DFT results

- substitutional nitrogen impurity (N_O) in amorphous InGaZnO₄, on a threefold-coordinated O site with In neighbors at 2.05, 2.06 and 2.12 Å in the pristine host: HISS (remark: a learned potential made the glass; not checked against measurements, and a related check on crystals missed; a single hole may be bound too weakly; one site in one model; includes a lasting rearrangement of the glass) effective correlation energy U 0.88 eV
- dehydrated amorphous SiO₂ with strained, exposed Si sites and 1.4 free OH/nm², N atom (in C3H8N; bonded to 2 C, and to Si of the surface) of reacted Hf(NEtMe)4 (split into C6H16HfN2 (on O and Si) and 2 × C3H8N (on Si)), θ = 0.69 nm⁻²: HSE06 ΔSCF on r2SCAN+rVV10 geometries (remark: not checked against measurements; one small patch, and a learned potential made the glass; the surface is metastable, as it has a lower form; other products may be lower) core-level N 1s binding-energy shift (relative to N bonded to 2 C and Hf in gaseous Hf(NEtMe)4) 1.02 eV
- bare monoclinic HfO2(-111), surface Hf atom (bonded to 6 O, and to O of the adsorbate; 1.0 Å below the adsorbate-free surface's top heavy atom; one of 2 alike) beside intact adsorbed acetylacetone (enol), coverage 0.76 per nm²: HSE06 ΔSCF on r2SCAN+rVV10 geometries (remark: its lab check passed, but had no case like this; at best metastable, as a reacted form is lower; less sure for a transition metal in a compound) core-level Hf 4f7/2 binding-energy shift (relative to the substrate's own line) 0.09 eV
- *CH₃C(C)CH₃ + *O → *CH₃C(C)CH₂ + *OH on Mo(110): harmonic transition-state theory on RPBE//rev-vdW-DF2 log10 of the forward rate constant in s⁻¹ (200 °C, per site at unit coverages) 0.3, log10 of the forward rate constant in s⁻¹ (300 °C, per site at unit coverages) 2.5, log10 of the forward rate constant in s⁻¹ (400 °C, per site at unit coverages) 4.1, log10 of the backward rate constant in s⁻¹ (300 °C, per site at unit coverages) 8.6